[SCAN+rVV10] TaMoAuPt [Pmmm], on the lattice of TaMoRhPt: computed Eg = 0.00 eV
[PBEsol+D3] GaAl2P2Sb [I-4m2]: transverse elastic wave velocity in the polycrystal = 3.231 km s⁻¹, elastic Debye temperature θD = 377.9 K
[DFT (PBEsol)] YPd [Cmcm] (remark: doubtful): average Fermi velocity = 4.603 10⁵ m/s
[DFT (PBEsol)] ordered Rb0.5Na1.5Te [P-3m1], at the lattice parameters of RbAg3Te2: wavenumber of the lowest-lying optical phonon at the Brillouin zone centre (negative if imaginary) = -122.3 cm⁻¹